Calculated properties

LaBiTc2O10 (P1) (gap: HSE06, wavelength: 589, thickness: 500) was studied in r²SCAN with spin-orbit coupling, by independent particles and with the shift to HSE06's gap, where its spread of the absorption onset energy E_onset between polarisations (with SOC) equals 0.03 eV, its α_SOC(589 nm) equals 0 per μm, its maximum theoretical photovoltaic efficiency of a 500 nm thick absorber layer including spin-orbit coupling equals 2.6 %, its high-frequency dielectric constant in the independent-particle approximation with spin-orbit coupling equals 4.90 and its SOC-corrected Abbe value equals 13.5. Within r²SCAN with spin-orbit coupling, by independent particles and with the shift to HSE06's gap, Zn4Sn2SeS3Cl8 (P2/c) (gap: HSE06, wavelength: 589, thickness: 500) is found to have a spread of the absorption onset energy E_onset between polarisations (with SOC) of 1.21 eV, an α_SOC(589 nm) of 0 per μm, a maximum theoretical photovoltaic efficiency of a 500 nm thick absorber layer including spin-orbit coupling of 6.8 % and a high-frequency dielectric constant in the independent-particle approximation with spin-orbit coupling of 4.07. Cd17Ge2Te17 (Pmm2) (gap: HSE06, wavelength: 589, thickness: 500) was studied in r²SCAN with spin-orbit coupling, by independent particles and with the shift to HSE06's gap, where its spread of the absorption onset energy E_onset between polarisations (with SOC) equals 0.07 eV, its maximum theoretical photovoltaic efficiency of a 500 nm thick absorber layer including spin-orbit coupling equals 23.8 % and its high-frequency dielectric constant in the independent-particle approximation with spin-orbit coupling equals 8.26. Within r²SCAN with spin-orbit coupling, by independent particles and with the shift to HSE06's gap, ScAlTeO6 (P4_2nm) (gap: HSE06, wavelength: 589, thickness: 500) is found to have a spread of the absorption onset energy E_onset between polarisations (with SOC) of 0.35 eV, an α_SOC(589 nm) of 0 per μm, a maximum theoretical photovoltaic efficiency of a 500 nm thick absorber layer including spin-orbit coupling of 0.0 %, a high-frequency dielectric constant in the independent-particle approximation with spin-orbit coupling of 3.66 and a SOC-corrected Abbe value of 43.3.